Computed values

Task: estimate the r2SCAN+rVV10 result for one Co atom on free-standing graphene with a divacancy rebuilt as three pentagons and three heptagons (remark: this method missed its lab check).
Answer: depth of the deepest binding site below the free-atom energy (positive if bound) 2.15 eV, energy at the top of the pass-through barrier, relative to the atom far from the sheet -0.21 eV, energy of the Co atom at its global minimum site, bulk Co as reference 2.75 eV, transition-state energy for passing through the sheet, relative to bulk Co 4.69 eV, lowest-energy-site energy with respect to an adatom on the pristine monolayer -1.32 eV and energy of the penetration transition state referenced to the adatom on the pristine sheet 0.62 eV

Q: What does optB88-vdW//rev-vdW-DF2 give for incoming Si atom adsorbed on Rh(111) with 10.2 Si per nm² already on the surface (periodic surface cell of 1.57 square nanometres) (remark: the same calculation in rev-vdW-DF2 missed its lab check on clean surfaces; the surface itself rearranges; an adsorbed state may be short-lived; the clean surface's cell may differ in width)?
A: The coverage-induced change in adsorption energy from the clean surface (positive if weaker) is 0.87 eV.

Task: estimate the PBEsol on HSE06 geometries result for Si on Al's site next to a vacancy of Al in alpha-Al2O3 in R-3c (charge +1, spin 3/2, about C3 symmetry, nucleus: O with 3 Al at 1.87 to 1.94 Å, with the most spin, mean of 3 alike) (remark: the ground state is unsure).
Answer: ¹⁷O hyperfine coupling (Axx + Ayy + Azz)/3 -8.88 MHz, ¹⁷O anisotropic hfi parameter (A∥ − a)/2 -31.7 MHz, oxygen-17 quadrupole coupling constant (QCC) -9.31 MHz and spin-up minus spin-down electron count in the atom's Voronoi cell 0.618 electrons

Task: estimate the DFT-PBEsol result for the band of the bend of SiH bonded to three Si (2 modes per cell) at the reacting site after the step PH3(g) → PH2* + H* (at two neighbouring top atoms (bare Si and bare Si)) on H-terminated Si(111) (apart from the reaction site) (slab model with a cell area of 1.2 nm²) (remark: the product may have lower forms).
Answer: intensity-weighted band center in the harmonic approximation 590 cm-1

Task: estimate the ωB97M(2)//PBE0-D3(BJ) result for the gas-phase reaction B(CH2tBu)Cl2 → BCl2 + CH2tBu (remark: not checked against measurements).
Answer: bond dissociation enthalpy (BDE) at 298 K 436.0 kJ mol⁻¹

Q: What does r2SCAN-D4//PBE0-D3(BJ) give for the gas-phase reaction TiCl4 + H2S → TiCl3(SH) + HCl (remark: not checked against measurements; the barrier from the reactants' complex may be much higher)?
A: The Δ‡H (one step, 298 K, from separated reactants) is 71.4 kJ mol⁻¹.

Q: What does DFT-r2SCAN give for an O atom (neighbours Zn at 1.96 Å (which has 4 O), Zn at 1.97 Å (4 O), Zn at 1.98 Å (4 O), Zn at 2.10 Å (4 O); 2.47 Å from the defect) at interstitial H (charge 0; as H on metal; nearest metals Zn at 1.7 Å, In at 2.3 Å, Zn at 2.5 Å, Ga at 2.6 Å and Ga at 3.2 Å) in amorphous In-Ga-Zn oxide (In:Ga:Zn = 1:3:6) (remark: a learned potential made the glass; the structure isn't a minimum in HSE06; this form is never the stable one in HSE06)?
A: The oxygen-17 isotropic hyperfine coupling (HFC) is -32.7 MHz, the smallest-magnitude ¹⁷O A-tensor principal component is -19.1 MHz, the ¹⁷O hyperfine principal value (intermediate in magnitude) is -19.2 MHz and the ¹⁷O HFC tensor principal value of greatest magnitude is -60.0 MHz.

Q: What does r2SCAN on PBEsol geometries give for random vacancies on the Si sublattice of palladium silicide (Pd₂Si) in P-62m (12.2 defects per 100 lattice sites, i.e. 37% of the Si sublattice) (remark: the lattice partly rebuilt itself on relaxing; a cell changed shape, which a film might not allow)?
A: The approximate relative contribution of silicon to the PDOS at EF is 7 % and the approximate relative contribution of palladium to the PDOS at EF is 93 %.